Calculations on a slab model of the (110) surface of AlCuPt (film thickness ~8 Å) with HISS yield a density of states within about 0.2 eV of the Fermi level of 0.256 states/eV per atom.
Calculations on the (100) surface of Sn5SSe4 [C2/m] (6.0 Å film) with DFT-PBEsol yield an ionization potential of 4.77 eV.
Calculations on Rh2NiFe7Ta2 [P21, #4] (intermediate pair) with DFT-PBEsol yield a density of states within about 0.4 eV of the Fermi level of 1.047 states/eV per atom, a spin polarisation near the Fermi level of -5.76 %, a net spin moment of the cell of 23.76 μB, a largest spin moment on one atom of 1.812 μB and an interaction energy of the pair (negative for attraction) of 0.036 eV.
With hybrid DFT (HSE06), we obtain for Zn2CdO3 [I-4m2, #119] a lattice constant a of 3.331 Å, a lattice constant c of 14.33 Å, a density of 6.081 g/cm³, a mean distance to the nearest neighbour of 2.021 Å and a shortest distance between two atoms of 1.988 Å.
With hybrid DFT (HSE06), we obtain for the Tl2BeGeTe4(001) surface [I-42m, #121] (6.5 Å slab) a calculated smallest direct gap of 0.889 eV.
Calculations on FePtNi2 [I-4m2] with hybrid DFT (HSE06) yield a density of states within about 0.2 eV of the Fermi level of 0.285 states/eV per atom, a spin polarisation near the Fermi level of -35.33 % and a largest spin moment on one atom of 3.545 μB.
Calculations on the Pd3Fr2Te4(110) surface [Fmmm, #69] (6.0 Å slab) with DFT (r2SCAN) yield an electron affinity of 3.18 eV.
With DFT (r2SCAN), we obtain for a substitutional lead impurity at the indium site (next to 4 As) in Al5In2P2As5 [Cm, #8] (site fraction 1/6) a substitution energy of 1.67 eV.
With DFT (r2SCAN), we obtain for the KGeF2Cl(010) surface [P21/m, #11] (8.8 Å slab) a surface energy of 0.16 J/m².
Calculations on a substitutional gallium impurity at the germanium site in AgNiCaGe [P4/nmm, #129] (site fraction 1/8) with DFT (LDA) yield a density of states within about 0.4 eV of the Fermi level of 0.599 states/eV per atom.
Calculations on TlGeSbBr6 [P312] with DFT (r2SCAN) yield an energy of formation of -0.82 eV per atom.
Calculations on Pd5Ir4 [I4/mmm, #139] with hybrid DFT (HSE06) yield an energy of formation of 0.17 eV per atom.
Calculations on neutral tungsten on the aluminum site in AlWNb2C2 [P63mc, #186] (48-atom cell, μi = μi(pure element)) with OFR2 (remark: doubtful: it includes the strain energy of another functional's geometry) yield a defect formation energy of 1.84 eV.
Calculations on the Ga2Au2HfLa(11-20) surface [P-6m2, #187] (4.4 Å slab) with MACE-MPA-0 (machine-learned potential) yield a surface energy of 1.08 J/m².
With OFR2, we obtain for a neutral germanium monovacancy (site 1 of 3) in Sn7Ge3Si4 [P1, #1] (simulation box of 42 atoms) (remark: doubtful: a label or description may not fit the structure that was computed) a density of states within about 0.4 eV of the Fermi level of 0.234 states/eV per atom.
With r2SCAN+SOC, we obtain for a substitutional boron impurity at the nitrogen site in Zn3Hf3N [Fd-3m, #227] (site fraction 1/4) a density of states within about 0.4 eV of the Fermi level of 0.520 states/eV per atom.
With DFT (r2SCAN), we obtain for Fe6Pt5Ni [Immm] a net moment of 1.79 μB per atom.
Calculations on a substitutional germanium impurity at the aluminum site in AlInAsSb [R3m, #160] (site fraction 1/7) with SevenNet-l3i5 (machine-learned potential) yield a substitution energy of 1.04 eV.
With DFT (r2SCAN), we obtain for a substitutional cerium impurity at the zirconium site in B1 ZrN (site fraction 1/16) a substitution energy of 0.83 eV.
With hybrid DFT (HSE06), we obtain for Ga2In2MgBa [P-3m1, #164] a calculated band gap of 0.00 eV.
Calculations on a slab model of the (001) surface of Sn2RhCa (around 15 angstroms thick, outermost tin swapped out for indium) with DFT-PBEsol yield a work function of 3.99 eV.
With hybrid DFT (HSE06), we obtain for the Co2La4Mg3(110) surface [P2/m, #10] (13.2 Å slab) a calculated band gap of 0.00 eV.
Calculations on the (001) surface of V11Mo [Immm] (19.0 Å film) with hybrid DFT (HSE06) yield a work function of 4.98 eV.
With DFT-PBEsol, we obtain for the Sn2Au2Sr(010) surface [P21/m, #11] (4.6 Å slab) a surface energy of 0.67 J/m².
Calculations on AlZn3Sc2 [P63/mmc, #194] with DFT-PBEsol (remark: without LO-TO splitting) yield a top optical phonon of 333 cm⁻¹.
Calculations on Sn3CuAu2 [P312, #149] with vdW-DF yield a density of states within about 0.4 eV of the Fermi level of 0.377 states/eV per atom.
Calculations on a neutral gallium monovacancy (site 2 of 3) in AlGa5Co6 [Cmmm, #65] (36-atom cell, μi = μi(pure element)) with DFT (r2SCAN) yield a defect formation energy of 1.67 eV.
With SCAN, we obtain for the Al2Ge2O7(001) surface [C2/c, #15] (9.1 Å slab) (remark: doubtful: it includes the strain energy of another functional's geometry) a surface energy of 1.39 J/m².
Calculations on a substitutional oxygen impurity at the nitrogen site (site 4 of 4) in GaIn5N6 [R3, #146] (site fraction 1/12) with DFT-PBEsol yield a calculated gap between filled and empty levels of 0.000 eV.
With r2SCAN+D3(BJ), we obtain for a neutral selenium monovacancy (site 1 of 3) in Ga8TeSe3S4 [Pm, #6] (32-atom cell, μi = μi(pure element)) a defect formation energy of 3.33 eV.
Calculations on the NiRu4Hf5(110) surface [P4/mmm, #123] (4.5 Å slab) with DFT (r2SCAN) yield a surface energy of 2.13 J/m².
With r2SCAN+D3(BJ)-ATM, we obtain for AgPtPdIrO6 [R3, #146] an energy of formation of -0.42 eV per atom.